DFT results

crystal & space group & case & theory & remark & density of states N(E) averaged over approximately E$_F$ ± 0.2 eV [states/eV per atom] \\
\hline
tetragonal Pb$_4$C$_3$Ge & P-4m2 & at p = 4 GPa & r²SCAN & doubtful & 0.172 \\